HSE06 ΔSCF on r²SCAN+rVV10 geometries predicts that a surface Al atom (bonded to 3 O, and to Cl of the adsorbate; 0.2 Å below the adsorbate-free surface's top heavy atom) beside intact adsorbed SiMe3Cl on Al2O3 (amorphous, bare surface) (at a coverage of 0.90/nm²) (remark: its lab check passed, but had no case like this; one small patch, and a learned potential made the glass; at best metastable, as a reacted form is lower) has an E_B(Al 2p3/2) − E_B(substrate Al 2p3/2) of -0.38 eV.